First-principles data

We ran transition-state theory on RPBE//r2SCAN+rVV10 on the reaction O-SiH(NMe2)2* + NH3 → O-Si(NH2)(NMe2)2* + H2 (co-reactant's ligand exchange; following O-H* + SiH(NMe2)3 → O-SiH(NMe2)2* + HNMe2; the grafted Si is bonded to one O of the surface) on (101) face of α-cristobalite (SiO$_2$) bearing 4.9 single silanols (≡Si–OH) per square nanometre (A$_{cell}$ = 1.63 nm²) (remark: r2SCAN+rVV10 missed its lab check on barriers; a higher saddle may lie on the way) and found that its log10 of the pseudo-first-order rate constant (s⁻¹) for reaction of a free site with the gas at 1 Torr and 100 °C is -18.5, its log10 of the pseudo-first-order rate constant (s⁻¹) for reaction of a free site with the gas at 1 Torr and 200 °C is -14.3, its log10 of the pseudo-first-order rate constant (s⁻¹) for reaction of a free site with the gas at 1 Torr and 300 °C is -11.6, its log10 of the pseudo-first-order rate constant (s⁻¹) for reaction of a free site with the gas at 1 Torr and 400 °C is -9.6, its log10 of the rate constant (s⁻¹) for reaction from the adsorbed state at 100 °C is -12.1 and its log10 of the rate constant (s⁻¹) for reaction from the adsorbed state at 200 °C is -7.2.